Calculated properties

* YCu4P3 (No. 129): DFT (r2SCAN) Fermi-level DOS projected onto Y 4d orbitals (per eV per Y atom) 0.22, Fermi-level DOS projected onto Cu 3d orbitals (per eV per Cu atom) 0.059, Fermi-level DOS projected onto P 3p orbitals (per eV per P atom) 0.15
* Zn2Ga2Sn (No. 139), 119Sn Mössbauer effect: DFT (r2SCAN) Sn isomer shift relative to CaSnO3 or SnO2 3.07 mm/s, nuclear quadrupole splitting of Sn -0.38 mm/s, EFG Vzz (Sn) 4.53 ×10²¹ V/m², asymmetry parameter of the electric field gradient at Sn 0.00
* YMn4S8 (R-3m): r2SCAN+SOC MAE density 0.079 MJ/m³, MAE 0.033 meV per magnetic atom, anisotropy field Ba 0.91 T, magnetic hardness parameter κ 1.46, BH_max limit 9 kJ/m³, net spin magnetization 0.22 T
* CuNiFeF6 (No. 102): r2SCAN+U bulk/shear modulus ratio 4.10, speed of longitudinal sound waves 5.82 km s⁻¹, shear-wave speed cs 2.50 km s⁻¹, Debye-averaged speed of sound 2.82 km s⁻¹, ΘD 373 K, minimum lattice thermal conductivity κ_min 1.2 W/(m K)